At the r2SCAN on r2SCAN+rVV10 geometries level, a C atom (in C5H5; bonded to H and 2 C; C-C 1.36 to 1.47 Å; one of 2 alike) of the adsorbed product of the step MgCp2 → Mg(C5H5)* + C5H5* on Si(100)-p(2×2) (clean, buckled dimers) (coverage = 0.85/nm2) (remark: the product may have lower forms; less sure, as electrons probably drifted into a level that the hole pulls down) shows a Bader charge of C (with the core hole, counting its charge) of -1.22 e and an adsorbate's gain of Bader electrons with the core hole (which overstates the charge transfer) of 0.33.
At the r2SCAN on r2SCAN+rVV10 geometries level, a C atom (bonded to H and 2 C) of intact adsorbed acetylacetone (enol) on bare (11̄02) surface of α-Al₂O₃ (coverage = 0.82/nm2) (remark: at best metastable, as a reacted form is lower) shows a Bader charge of C (ground state) of 0.18 e, a Bader charge of C (with the core hole, counting its charge) of -1.27 e and an adsorbate's gain of Bader electrons with the core hole (which overstates the charge transfer) of 0.19.
According to r2SCAN on r2SCAN+rVV10 geometries, a C atom (bonded to 2 C and N) of intact adsorbed aniline on bare Cu2O(111) (coverage 0.81 per nm²) (remark: another termination may be more stable; the surface is metastable, as it has a lower form; includes a rearrangement of the slab) has a Bader charge of C (ground state) of 0.15 e.
At the r2SCAN on r2SCAN+rVV10 geometries level, a C atom (in a molecule with no bond to the surface; bonded to 3 F and C; one of 2 alike) of intact adsorbed hexafluoroacetylacetone (enol) on amorphous Si₃N₄ (NH₂: 4.3 nm⁻², NH: 4.3 nm⁻²) (coverage = 0.86/nm2) (remark: one small patch, and a learned potential made the glass; the surface is metastable, as it has a lower form; at best metastable, as a reacted form is lower; less sure, as electrons probably drifted into a level that the hole pulls down) shows a Bader charge of C (with the core hole, counting its charge) of 0.88 e and an adsorbate's gain of Bader electrons with the core hole (which overstates the charge transfer) of 0.32.
At the r2SCAN on r2SCAN+rVV10 geometries level, a C atom (bonded to H and 2 C; one of 2 alike) of intact adsorbed pyridine on clean hexagonal 4H-SiC(112̄0) (coverage = 0.93/nm2) shows a Bader charge of C (ground state) of -0.06 e, a Bader charge of C (with the core hole, counting its charge) of -1.22 e, an adsorbate's gain of Bader electrons with the core hole (which overstates the charge transfer) of 0.38 and a range of the initial-state C 1s shifts over the like atoms (highest less lowest) of 0.17 eV.
At the r2SCAN on r2SCAN+rVV10 geometries level, a C atom (bonded to H and 2 O, and to O of the surface) of intact adsorbed HCOOH on uncovered (111) face of In₂O₃ in its bixbyite form (coverage = 0.56/nm2) (remark: at best metastable, as a reacted form is lower; a bond of the surface opens) shows a Bader charge of C (ground state) of 1.64 e, a Bader charge of C (with the core hole, counting its charge) of 0.45 e and an adsorbate's gain of Bader electrons with the core hole (which overstates the charge transfer) of 0.82.
At the r2SCAN on r2SCAN+rVV10 geometries level, a C atom (in C6H17N3Zr; bonded to 3 H and N; one of 5 alike) of the adsorbed product of the step O-Zr(NMe2)3* + O → O-Zr(NMe2)2(NMeCH2)* + OH (earlier: Zr(NMe2)4 binds at O-H and loses NMe2 as HNMe2) on hydroxylated α-cristobalite SiO₂(101) (single silanols, 4.9 OH/nm²) (coverage = 0.61/nm2) (remark: the product may have lower forms) shows a Bader charge of C (ground state) of 0.39 e, a Bader charge of C (with the core hole, counting its charge) of -0.75 e, an adsorbate's gain of Bader electrons with the core hole (which overstates the charge transfer) of 0.08 and a range of the initial-state C 1s shifts over the like atoms (highest less lowest) of 0.31 eV.
According to r2SCAN on r2SCAN+rVV10 geometries, a C atom (in CO; bonded to O, and to Ti of the surface) of the adsorbed product of the step CoCp(CO)2 → Co(C5H5)(CO)* + CO* on pristine TiN(100) (coverage = 0.86/nm2) (remark: the product may have lower forms) has a Bader charge of C (ground state) of 0.92 e, a Bader charge of C (with the core hole, counting its charge) of 0.23 e and an adsorbate's gain of Bader electrons with the core hole (which overstates the charge transfer) of 1.12.